{"formula": "Mg6Pd8SbAs", "sg": "P2/m", "case": "+1% biaxial strain in the (001) plane", "xc": "DFT-r2SCAN", "longest distance from As to its first shell of neighbours [Å]": 2.755, "strain normal to the (001) plane [%]": -0.691}